## Si (silicon) in Fd-3m, cubic, substitutional Ge on the Si site at the 30° Shockley partial dislocation, Burgers vector 1/6⟨112⟩, line along ⟨110⟩, glide plane (111), core structure: glide set, with its core atoms paired along the line, one defect per 15.4 Å of line
r2SCAN meta-GGA results
Ge nearest-neighbour distance at the dislocation core (q = 0): 2.37 Å
Löwdin Q(Ge), core site, charge state 0: -0.08 e
distance of the lowest-energy site from the dislocation core centre, charge state 0: 3.3 Å
excess Voronoi cell volume in the defect-free core at its preferred segregation site (charge state 0): 3.7 %

## Zr (zirconium) in P63/mmc, hexagonal, germanium on a zirconium site at an I2-type (0001) stacking fault
r2SCAN meta-GGA results
nearest-neighbour distance of Ge at the site closest to the fault plane: 3.084 Å
shortest interatomic distance to Ge at a site far from the fault: 3.083 Å
relaxation volume at a bulk-like site far from the fault plane: -12.2 Å3

## Ge dissolved interstitially in a-SiCN:H with 39% H, defect charge 0, energetically preferred site of each cell, arithmetic mean over cells
r2SCAN meta-GGA results
remark: this method missed its lab check; the glass is a bond-switching model
d_min(Ge–X), X = any neighbouring atom: 1.77 Å

## added Ge atom in a-Si3N4, defect charge +4, energetically preferred site of each cell, arithmetic mean over cells
r2SCAN meta-GGA results
remark: this method missed its lab check; a learned potential made the glass; the guest binds to a flaw of the glass in some cells
d_min(Ge–X), X = any neighbouring atom: 1.80 Å